Simulation summary

When Co4NiSi10 in R-3m is calculated with PET-OMat-S (machine-learned potential) (remark: without LO-TO splitting), the highest zone-center phonon frequency is 379 cm-1. We ran PBE on gallium aluminum oxide (GaAlO₃) in R-3c, no. 167 and found that its mean electron effective mass is 0.32 m_e. When TaSn in P63/mmc is calculated with PBEsol, the density is 9.604 g/cm³, the mean distance to the nearest neighbour is 2.628 Å, the lattice constant a is 4.841 Å, the lattice constant c is 10.21 Å and the mean distance from the Ta site to its 4 nearest neighbours is 2.680 Å. When rubidium sulfide (Rb₂S₃) in Cmc2₁, no. 36 ((100) in-plane biaxial strain of -0.5%) is calculated with LDA (remark: doubtful: the differences between the cells may be largely numerical noise or rounding), the hole mass (harmonic mean over directions) is 3.011 m_e. When hcp Mg in P6₃/mmc, no. 194 is calculated with PBEsol, the lattice constant a is 3.180 Å, the lattice constant c is 5.138 Å, the density is 1.794 g/cm³, the mean distance to the nearest neighbour is 3.158 Å, the shortest distance from Mg to its first shell of neighbours is 3.158 Å and the longest distance from Mg to its first shell of neighbours is 3.180 Å. In the lab, it shows a = 3.21, c = 5.21 Å (cph) and a density of 1.738 g/cm³ (hcp, 293 K). When HgS in P3121 is calculated with PBE (remark: doubtful), the density of states within about 0.4 eV of the Fermi level is 0.285 states/eV per atom. When K2Se3 in Cmc21 (-3% biaxial strain in the (010) plane) is calculated with LDA, the lowest optical phonon at the zone centre (negative if imaginary) is 63.24 cm⁻¹. When scandium aluminum nitride (Sc₂AlN₃) in C2/m, no. 12 (-1.5% [100] uniaxial strain) is calculated with PBEsol, the hole mass (harmonic mean over directions) is 0.418 m_e, the energy relative to the unstrained cell is 3.221 meV/atom and the uniaxial stress, positive in tension is -6.499 GPa.